Calculated properties

When AuCu II is calculated with r²SCAN, the magnetic moment per atom is 0.00 Bohr magnetons per atom.
We ran r2SCAN+rVV10 on Fe₂Mn₅S₈ in P4̄2m, no. 111 and found that its cell volume per atom is 21.0 Å³ per atom.
When VAlN₂ in P6₃/mmc, no. 194 is calculated with r²SCAN, the ΔEf is -1.37 eV atom⁻¹.
We ran r²SCAN on Mn₂Cu₃O₃F₃ in P1, no. 1 and found that its cell volume per atom is 13.0 Å³ per atom.